Computed values

Calculations on BeSiB2As4 (I-4) with HSE06 yield a calculated E_g of 1.4 eV.
With r2SCAN, we obtain for a (0001)-oriented La₂O₃SSr surface (R3m, no. 160) a surface energy per unit area of 0.8 J/m^2.
Calculations on MgSb₂Te₄ (Fd-3m, no. 227) with HSE06 yield a calculated E_g of 1.1 eV.
With r2SCAN, against HSE06's band edges, we obtain for a Cr_Bi center in beta-Bi₂O₃ a depth of the defect's deepest level from the nearer band edge of 0.95 eV.
With r2SCAN, we obtain for Al₆Ni₃Os₂ (Immm, no. 71) a V/N of 13 Å3/atom.
With r2SCAN, we obtain for the (0001) surface of Hg (P6/mmm) an electron work function of 4.2 eV. Experimentally, Hg (solid, R-3m) has a work function of 4.46 eV (polycrystal, 173 K, photoemission).
Calculations on Ga₃Mo₂O₁₂Y₃ (Ia-3d, no. 230) with r2SCAN yield a maximum on-site magnetic moment of 1.70 μ_B, a μ_0M_s of 0.00 T and an E(lowest non-FM order) − E(FM) of -5 meV per magnetic atom.
Calculations on Fe4Ir3Al (Pmmm) with r2SCAN yield a maximum on-site magnetic moment of 3.25 μ_B, a μ_0M_s of 1.55 T, a magnitude of the spin polarisation P at the Fermi energy of 0.00 % and an E(lowest non-FM order) − E(FM) of 25 meV per magnetic atom.
Calculations on KN₁₆Nb₄Si₈ (P-6m2, no. 187) with r2SCAN yield a K_0 of 94 GPa.
Calculations on O₂Pb (Pbca, no. 61) with r2SCAN yield a density of 9.94 g/cm3, a decomposition energy ΔE_d (compound minus competing phases) of 38 meV atom⁻¹, a cohesive energy of 3.76 eV atom⁻¹ and a Fermi-level density of states of 0.03 per eV per atom. Measurements on O2Pb (P42/mnm) find a cohesive energy of 3.34 eV per atom (heats of formation). Measurements on O2Pb (plattnerite (tetragonal), P42/mnm) find a density of 9.4 g/cm³.
Calculations on Hf₂NiS₄ (C2/m, no. 12) with r2SCAN yield a net spin moment of 0.0 μB/atom.
Calculations on PbHf4Zr3O16 (P1) with r2SCAN yield a formation energy from the elements of -3.4 eV atom⁻¹.
With DD-r2SCANH with spin-orbit coupling, we obtain for pyrite-type MgTe2 (Pa-3) a calculated E_g of 1.8 eV.
Calculations on HgBe2Te3 (I-4m2) with r2SCAN+rVV10 yield a V/N of 26 Å3/atom.
Calculations on NbPd2 (Immm) with r2SCAN yield a formation energy from the elements of -0.4 eV atom⁻¹.
Calculations on a (111)-oriented BBiInPd₆ surface (F-43m, no. 216) (slab: large) with RPBE (remark: relaxed again to a volume 8% larger than its try's) yield an E_ad of H using RPBE of -0.49 eV, an E_ad of S using RPBE of -0.84 eV and a DFT-RPBE ΔΔE_ads(H − S) of 0.35 eV.
Calculations on K3CaY3Sc6Ni6Bi8Se3 (P3m1) with r2SCAN yield an average surface energy of the equilibrium crystal shape of 0.39 J/m^2, a percentage area of the main crystallographic form in the equilibrium habit of 70 %, an equilibrium crystal shape (ECS) flatness of 4.25, a degree of elongation of the equilibrium particle shape of 1, an equilibrium morphology sphericity of 0.64 and a formation energy at a particle size of 5 nm of -0.842 eV atom⁻¹.
Calculations on ZnInAl2AsSe4 (C2) with r2SCAN+rVV10 yield a net spin moment of 0.0 μB/atom.
With r2SCAN, we obtain for ScMnAl (Imma) a V/N of 18 Å3/atom.
With r2SCAN, we obtain for Ir₃LiO₆ (Pnnm, no. 58) a V/N of 10 Å3/atom.
With a fit to the RPA's screening (on r2SCAN's bands), we obtain for Al₂BeO₄ (Pnma, no. 62) a screening parameter of 1.50 Å⁻¹.
Calculations on a (010)-oriented AgRbS₂TeZr surface (P2₁/m, no. 11) with r2SCAN yield a surface energy per unit area of 0.3 J/m^2.
Calculations on HgO₃Ti (C2/m, no. 12) with r2SCAN yield a K_0 of 134 GPa.
Calculations on In₆Ir₃Te (Fmm2, no. 42) with r2SCAN yield a net spin moment of 0.0 μB/atom.